Calculated properties

GGA-PBE predicts that monoclinic Ba4 O8 Pb1 Sn1 (P2/m, No. 10) has a bulk modulus B0 of 84 GPa.